First-principles data

At the r2SCAN level, CaLaAgZn [F-43m] shows an E_f of -0.31 eV per atom. At the r2SCAN level, Na3BiMg2O6 [C2/m, #12] shows a calculated band gap Eg of 2.62 eV.